DFT results

At the a collision-limit estimate on ωB97M-V//PBE0-D3(BJ) with Lindemann falloff level, the gas-phase reaction Al(Me-amd)Cl2 → Al(CH3NC(CH3)NCH2)Cl2 + H (Me-amd: N,N'-dimethylacetamidinate) (remark: not checked against measurements) shows a log10(k_max / s⁻¹) at 300 °C in 100 Pa N2, with k_max an upper bound on the rate constant of -17.4. According to HSE06, a Ru-for-W substitution (Ru_W) in 2H-WS2 has a q_max (stable charge states) of 1 e. According to transition-state theory on r²SCAN+rVV10 with RPBE's prefactor, a single Zn adatom on Ni(111) (remark: this method missed its lab check on barriers; only a scale, as the barrier is under 3 kT) has a jump rate per path along the easiest diffusion direction at 25 °C of 8.8e+10 s⁻¹, a jump rate per path along the easiest diffusion direction at 100 °C of 1.5e+11 s⁻¹, a jump rate per path along the easiest diffusion direction at 250 °C of 2.9e+11 s⁻¹ and a jump rate per path along the easiest diffusion direction at 400 °C of 4.2e+11 s⁻¹. According to rev-vdW-DF2, the reaction SiOCH(CH3)2* → CH3CH(CH3)O* + Si* on Si-terminated C49-TiSi2(021) (axes a < c < b) (remark: not checked against measurements) has a ΔrE for separately adsorbed species of -0.25 eV. At the ωB97M-V//PBE0-D3(BJ) level, the gas-phase reaction Ta(nPr)F4 → TaHF4 + propene (remark: not checked against measurements) shows an enthalpy of reaction at 298 K of 129.3 kJ mol⁻¹, a reaction free energy at 298 K and 1 bar of 81 kJ mol⁻¹, a reaction free energy at 500 K and 1 bar of 46 kJ mol⁻¹ and a reaction free energy at 700 K and 1 bar of 12 kJ mol⁻¹. At the rev-vdW-DF2//r²SCAN+rVV10 level, the ligand transfer F* + BBr3 → Br* + BFBr2, which hands Br to a top Si atom (originally bonded to 3 O and 1 F) on α-cristobalite SiO2(101) with an F coverage of 4.9 nm⁻² (1.63 nm² surface cell) (remark: not checked against measurements) shows a ΔE_ads before reaction (negative if bound) of -0.29 eV, a net reaction energy including product desorption, relative to the separated reactants of -0.09 eV, an energy change from the separated reactants to the products as adsorbed, desorption not included of -0.38 eV and a product desorption energy of 0.28 eV. At the HSE06-D3(BJ)//r²SCAN+rVV10 level, the reaction O-H* + Ru(dmbd)(CO)3 → O-Ru(CO)3(dmbd·H)* (Ru(dmbd)(CO)3 = tricarbonyl(2,3-dimethylbutadiene)ruthenium) on amorphous Ta2O5 with 4.7 OH/nm² (1.27 nm² supercell) (remark: not checked against measurements; one patch of a glass that a learned potential made; the slab has a lower form) shows a reaction energy from the separated reactants to the adsorbed products, with the surface annealed of -1.25 eV. At the transition-state theory with Eckart tunneling on PW6B95-D3(BJ)//ωB97X-D3(BJ) level, the gas-phase reaction CH3CH2OH + cyclo[CH2SiH2CH2SiH2] → CH3CH2OSiH2CH2SiH2CH3 (second reactant: a molecular model of a carbosilane ring of two Si; surface modeled: a low-k organosilicate) (remark: not checked against measurements) shows a common logarithm of the high-pressure limiting rate coefficient in cm³ molecule⁻¹ s⁻¹ at 100 °C of -29.9, a common logarithm of the high-pressure limiting rate coefficient in cm³ molecule⁻¹ s⁻¹ at 200 °C of -26.7, a common logarithm of the high-pressure limiting rate coefficient in cm³ molecule⁻¹ s⁻¹ at 300 °C of -24.5 and a common logarithm of the high-pressure limiting rate coefficient in cm³ molecule⁻¹ s⁻¹ at 400 °C of -23.0. At the r²SCAN-D4//ωB97X-D3(BJ) level, the gas-phase dissociative ionization e⁻ + SiCl(OMe) → Si(OMe)⁺ + Cl + 2 e⁻ (remark: not checked against measurements) shows a thermochemical threshold at 0 K of 11.00 eV. According to PBE0-D3(BJ) on r²SCAN+rVV10 geometries, the reaction Al-O + H2O → Al-OH + H-O of one molecule with one Al-O bond in amorphous Zr2Al2O7 (at one 1.81 Å bond picked as typical, with the attacked Al bonded to 5 O, and the leaving O to 1 Al and 2 Zr at angles of 112° and 133° to the bond) (remark: a learned potential made the glass; the attacked bond doesn't fully break; a higher saddle may lie on the way) has a theoretical zone-center band gap of the transition-state supercell of 5.83 eV. According to PBE0-D3(BJ)//ωB97X-D3(BJ), the gas-phase dissociative ionization e⁻ + Zr(MeCp)2Me → Zr(MeCp)2⁺ + CH3 + 2 e⁻ (remark: not checked against measurements) has a thermochemical threshold at 0 K of 7.89 eV. According to B2GP-PLYP-D3(BJ)//ωB97X-D3(BJ), the gas-phase dissociative ionization e⁻ + ZnMeCl → ZnMe + Cl⁺ + 2 e⁻ (remark: not checked against measurements) has a thermochemical threshold at 0 K of 17.50 eV.